MgCo5(P2O7)4 [P-1, No. 2]; r²SCAN+U; density of states effective mass for electrons: 20 mₑ; effective density of states in the conduction band at 300 K: 2.3e+21 per cm³; gap to the next-higher conduction band in the same spin channel: 0.00 eV; DOS effective mass m*_DOS (holes): 13 mₑ; hole effective density of states (Nv) at 300 K: 1.2e+21 per cm³; energy separation to the next valence band of the same spin: 0.61 eV
Tl2UPuBr8 [P2/m]; r²SCAN+U; density of states effective mass for electrons: 8.9 mₑ; effective density of states in the conduction band at 300 K: 6.7e+20 per cm³; gap to the next-higher conduction band in the same spin channel: 0.14 eV; separation between E_c↑ and E_c↓: 1.75 eV; hole effective mass: 24 mₑ; DOS effective mass m*_DOS (holes): 7.4 mₑ
LiMnF5 [Pmmn, No. 59]; r²SCAN+U; density of states effective mass for electrons: 5.1 mₑ; effective density of states in the conduction band at 300 K: 2.9e+20 per cm³; gap to the next-higher conduction band in the same spin channel: 0.00 eV; hole effective mass: 7.2 mₑ; DOS effective mass m*_DOS (holes): 9.1 mₑ; hole effective density of states (Nv) at 300 K: 6.9e+20 per cm³
Ba2ZnP2 [Cmc2_1, No. 36]; r²SCAN+rVV10; density of states effective mass for electrons: 1.1 mₑ; effective density of states in the conduction band at 300 K: 2.8e+19 per cm³; gap to the next-higher conduction band: 0.84 eV; hole effective mass: 0.43 mₑ; DOS effective mass m*_DOS (holes): 0.54 mₑ; hole effective density of states (Nv) at 300 K: 1e+19 per cm³
C24H30S2Se4 [P-1, No. 2]; r²SCAN+rVV10; density of states effective mass for electrons: 11 mₑ; effective density of states in the conduction band at 300 K: 8.8e+20 per cm³; gap to the next-higher conduction band: 0.17 eV; hole effective mass: 1.6 mₑ; DOS effective mass m*_DOS (holes): 1.8 mₑ; hole effective density of states (Nv) at 300 K: 5.9e+19 per cm³
LaGeBO5 [P31]; r2SCAN; density of states effective mass for electrons: 0.65 mₑ; effective density of states in the conduction band at 300 K: 1.3e+19 per cm³; gap to the next-higher conduction band: 0.28 eV; hole effective mass: 2.7 mₑ; DOS effective mass m*_DOS (holes): 10 mₑ; hole effective density of states (Nv) at 300 K: 8.5e+20 per cm³
Mg2H3F [Cmcm, No. 63]; r2SCAN; density of states effective mass for electrons: 1.2 mₑ; effective density of states in the conduction band at 300 K: 3.4e+19 per cm³; gap to the next-higher conduction band: 0.00 eV; hole effective mass: 1.5 mₑ; DOS effective mass m*_DOS (holes): 2.4 mₑ; hole effective density of states (Nv) at 300 K: 9.5e+19 per cm³
NaHgRhF6 [P-31c, No. 163]; r2SCAN; density of states effective mass for electrons: 2.4 mₑ; effective density of states in the conduction band at 300 K: 9.1e+19 per cm³; gap to the next-higher conduction band: 0.74 eV; hole effective mass: 21 mₑ; DOS effective mass m*_DOS (holes): 35 mₑ; hole effective density of states (Nv) at 300 K: 5.3e+21 per cm³
K4VCl6 [P4/mnc, No. 128]; r²SCAN+U+rVV10; density of states effective mass for electrons: 15 mₑ; effective density of states in the conduction band at 300 K: 1.5e+21 per cm³; gap to the next-higher conduction band in the same spin channel: 0.07 eV; DOS effective mass m*_DOS (holes): 24 mₑ; hole effective density of states (Nv) at 300 K: 3e+21 per cm³; energy separation to the next valence band of the same spin: 0.00 eV
(NO2)AsF6 [C2/m, No. 12]; r²SCAN+rVV10; density of states effective mass for electrons: 21 mₑ; effective density of states in the conduction band at 300 K: 2.5e+21 per cm³; gap to the next-higher conduction band: 0.02 eV; hole effective mass: 9.1 mₑ; DOS effective mass m*_DOS (holes): 13 mₑ; hole effective density of states (Nv) at 300 K: 1.2e+21 per cm³
KV6O11 [P21]; r²SCAN+U; density of states effective mass for electrons: 3.2 mₑ; effective density of states in the conduction band at 300 K: 1.4e+20 per cm³; gap to the next-higher conduction band in the same spin channel: 0.00 eV; separation between E_c↑ and E_c↓: 0.78 eV; hole effective mass: 4.7 mₑ; DOS effective mass m*_DOS (holes): 3.7 mₑ
KBaUBr6 [P-31c, No. 163]; r²SCAN+U; density of states effective mass for electrons: 7.6 mₑ; effective density of states in the conduction band at 300 K: 5.3e+20 per cm³; gap to the next-higher conduction band in the same spin channel: 0.00 eV; separation between E_c↑ and E_c↓: 0.34 eV; DOS effective mass m*_DOS (holes): 33 mₑ; hole effective density of states (Nv) at 300 K: 4.8e+21 per cm³